Simulation summary

Calculations on a slab of hexagonal wurtzite Zn0.67Mg0.33O(0001) in contact on both sides with the Zr-terminated surface of short-circuited ZrB2(0001) electrodes (N = 8 cation planes, zigzag-chain ordering of the minority cation, ZrB2 (AlB2 type) strained to the film, monodomain) with r²SCAN+rVV10 (remark: not checked against measurements; an interface reacted) yield an out-of-plane strain in the film's middle (relative to the bulk at the same in-plane lattice) of 0.4 %. Calculations on a shorted capacitor of wurtzite Zn0.67Mg0.33O (0001) between V-ended VN(111) electrodes (8 cation planes thick, ordered alloy with zigzag chains of the rarer cation, rock-salt VN strained to fit the film, single domain) with r²SCAN+rVV10 (remark: not checked against measurements; an electrode reconstructed; an interface reacted) yield an out-of-plane strain in the film's middle (relative to the bulk at the same in-plane lattice) of 0.5 %.